Within WC, CsK2Au3C6 in C2/m is found to have a hole effective mass mh* harmonically averaged over directions of 0.756 m₀.
Within DFT (r2SCAN), CaMgMo2O8 in P2 (remark: doubtful) is found to have a hole effective mass mh* harmonically averaged over directions of 3.329 m₀.
HfZr3Ni4Ga2Sb2 in C2 was studied in DFT-PBEsol (remark: doubtful: two programs disagree under PBEsol), where its hole effective mass mh* harmonically averaged over directions equals 0.977 m₀.
Within r²SCAN+D3(BJ), NbSeSI2 in P-1 is found to have a hole effective mass mh* harmonically averaged over directions of 1.463 m₀.
Ba2SH2 in P-3m1 was studied in DFT (LDA), where its hole effective mass mh* harmonically averaged over directions equals 0.584 m₀.
Within rVV10, In2Ga6Se7S in Cm (remark: doubtful: the gap is so narrow that the bands may be inverted) is found to have a hole effective mass mh* harmonically averaged over directions of 0.088 m₀.
Within MS2, Cs5AuO2Te in P4/mmm (remark: doubtful) is found to have a hole effective mass mh* harmonically averaged over directions of 1.935 m₀.
Within vdW-DF2, LaPtSbO6 in P312 (remark: doubtful) is found to have a hole effective mass mh* harmonically averaged over directions of 2.455 m₀.